Compound; Symmetry; Theory; B0 [GPa]
YSc3In2N6; C2/m; PET-OMat-S (machine-learned potential); 171
PdIn4; Ccce; MACE-MPA-0 (machine-learned potential); 42